N vacancy close to the GaN(1-100)/SiO2 interface, 0.5 Å into the GaN from interface 1
functional: DFT-r2SCAN
remark: one site in one model; one charge is only metastable; includes a wider rearrangement of the stack; the carrier is trapped on other atoms nearby; the same calculation in HSE06 missed its lab check
thermodynamic charge-state transition energy (0/-1) from the valence band top of GaN: 2.40 eV

Ag substituting for one Mo atom at a depth of 0.7 Å in Mo(111)
functional: RPBE on rescaled rev-vdW-DF2 geometries
remark: the same calculation in rev-vdW-DF2 missed its lab check on pure metals
E_f(Ag_Mo) with respect to solid Ag and Mo: 0.98 eV
segregation energy E_seg with respect to the same type of site at a depth of 5.2 Å (negative if this site is favoured): -1.29 eV

gas-phase dissociative ionization e⁻ + MnCp(CO)2(N2) → MnCp(CO)2 + N2⁺ + 2 e⁻
functional: ωB97M-V//ωB97X-D3(BJ)
remark: the double hybrid and the other functionals disagree; a ground state's spin is unsure
thermodynamic energy threshold E_thr at 0 K: 16.74 eV

hydroxylated monoclinic HfO2(001) slab carrying 7.6 bridging OH groups per square nanometer, band of the O-H stretch of weakly hydrogen-bonded OH bonded to two Hf (the higher in wavenumber of 2 such; one mode per cell) at the reacting site after the step O-H* + (O)2HfCl2* → (O)3HfCl* + HCl (earlier: HfCl4 binds at O-H and loses Cl as HCl, then the grafted group loses Cl as HCl to another O-H; one surface proton had also moved), 1.1 nm² cell
functional: r2SCAN+rVV10
remark: not checked against measurements; the product may have lower forms
per-cell infrared absorption intensity for light polarized normal to the surface: 22 km/mol